First-principles data

Task: estimate the r2SCAN result for La<sub>5</sub>Rh<sub>3</sub>Ga<sub>2</sub> intermetallic (I2<sub>1</sub>3, cubic).
Answer: average Bader charge of La 1.16 e, average Bader charge of Rh -1.58 e and average Bader charge of Ga -0.52 e

Q: What does r²SCAN+rVV10 give for Na3AcBi2Te6 (C2/m)?
A: The average Bader charge of Na is 0.85 e, the average Bader charge of Bi is 0.89 e, the average Bader charge of Ac is 1.91 e and the average Bader charge of Te is -1.04 e.

Q: What does r²SCAN+rVV10 give for the cesium lead mercury bromide CsPb<sub>2</sub>HgBr<sub>8</sub> (P-1, triclinic)?
A: The average Bader charge of Cs is 0.86 e, the average Bader charge of Pb is 1.22 e, the average Bader charge of Hg is 0.74 e and the average Bader charge of Br is -0.51 e.

Q: What does r2SCAN give for Pd<sub>2</sub>Cu<sub>2</sub>Ag<sub>7</sub> intermetallic (C2/m, monoclinic)?
A: The average Bader charge of Pd is -0.29 e, the average Bader charge of Cu is 0.16 e and the average Bader charge of Ag is 0.04 e.

Task: estimate the r2SCAN result for the strontium cadmium zinc oxide SrCdZnO<sub>3</sub> (P2<sub>1</sub>/m, monoclinic).
Answer: average Bader charge of Sr 1.58 e, average Bader charge of Cd 1.23 e, average Bader charge of Zn 1.20 e and average Bader charge of O -1.34 e

Q: What does r²SCAN+rVV10 give for the rubidium lithium tin chloride RbLiSnCl<sub>4</sub> (P2<sub>1</sub>/m, monoclinic)?
A: The average Bader charge of Rb is 0.88 e, the average Bader charge of Li is 0.89 e, the average Bader charge of Sn is 1.33 e and the average Bader charge of Cl is -0.77 e.

Q: What does r2SCAN give for Nd<sub>2</sub>Cu<sub>2</sub>Cd intermetallic (P4/mbm, tetragonal)?
A: The average Bader charge of Nd is 1.34 e, the average Bader charge of Cu is -0.99 e and the average Bader charge of Cd is -0.70 e.

Q: What does r2SCAN give for GdLuO3 (Pnma)?
A: The average Bader charge of Gd is 2.12 e, the average Bader charge of Lu is 2.16 e and the average Bader charge of O is -1.43 e.

Q: What does r2SCAN give for Ni4Cu3In (Pmma)?
A: The average Bader charge of Ni is -0.12 e, the average Bader charge of Cu is 0.00 e and the average Bader charge of In is 0.50 e.

Task: estimate the r2SCAN result for Ca2Zn3Ga4Al (P-4m2).
Answer: average Bader charge of Ca 1.39 e, average Bader charge of Zn -0.34 e, average Bader charge of Ga -0.74 e and average Bader charge of Al 1.21 e

Q: What does r²SCAN+rVV10 give for K<sub>3</sub>BiP<sub>2</sub>S<sub>8</sub> (P2<sub>1</sub>2<sub>1</sub>2<sub>1</sub>, orthorhombic)?
A: The average Bader charge of K is 0.85 e, the average Bader charge of Bi is 1.41 e, the average Bader charge of P is 1.71 e and the average Bader charge of S is -0.92 e.

Task: estimate the r²SCAN+rVV10 result for Rb<sub>2</sub>PtI<sub>2</sub>Br<sub>4</sub> (I4/mmm, tetragonal).
Answer: average Bader charge of Rb 0.86 e, average Bader charge of Pt 0.49 e, average Bader charge of I -0.26 e and average Bader charge of Br -0.42 e